First-principles data

Cs2SbOF5 [I4mm] was studied in PBEsol, where its shear modulus (Hill average) equals 5.28 GPa, its Young's modulus (Hill average) equals 14.05 GPa, its elastic constant C11 equals 21.14 GPa, its elastic constant C12 equals 10.94 GPa and its elastic constant C13 equals 10.16 GPa.